HoRu2Ge2 (I4/mmm): theory against experiment

Lattice constant a: lab: 4.211 Å (CeAl2Ga2 type) | calculated: GGA-PBEsol 4.209 Å
Lattice constant c: lab: 9.801 Å (CeAl2Ga2 type) | calculated: GGA-PBEsol 9.814 Å